[r2SCAN+rVV10] bare Ru(0001), reaction Ru(tmm)(CO)3 → Ru(tmm)(CO)2* + CO* (Ru(tmm)(CO)3 = tricarbonyl(trimethylenemethane)ruthenium) at a full inhibitor layer of bis(dimethylamino)dimethylsilane (bound by SiMe2(NMe2)2 → SiC6H17N2* + ½ H2; 1.9 per nm²), 1.57 nm² cell (remark: the inhibitors move aside, over an unknown barrier): Bader charge of the reacting C atom at the transition state = 0.78 e
[r2SCAN+rVV10] H-covered 4H-SiC(000-1), reaction SiH2(g) + H* → SiH3* (insertion in a surface bond) at a surface C atom, 0.98 nm² cell: Bader charge of the reacting C atom at the transition state = -2.35 e, Bader charge of the reacting H atom at the transition state = -0.34 e, Bader charge of the reacting Si atom at the transition state = 1.84 e